{"formula": "oxygen interstitial in a-InGaZnO4", "case": "at a site where it rests at charge 0 as a peroxide ion, with O bonded to Ga at 2.04 Å, Zn at 2.16 Å, In at 2.27 Å, and O bonded to Ga at 2.06 Å, Ga at 2.15 Å, In at 2.42 Å", "xc": "HSE06 (relaxed in HSE06)", "remark": "a learned potential made the glass; not checked against measurements, and a related check on crystals missed; one site in one model", "transition level ε(0/-1) measured down from the CBM [eV]": 0.55, "transition level ε(-1/-2) measured down from the CBM [eV]": 1.09, "transition level ε(0/-2) measured from the VBM [eV]": 1.82, "transition level ε(0/-1) measured from the VBM [eV]": 2.09, "transition level ε(-1/-2) measured from the VBM [eV]": 1.55}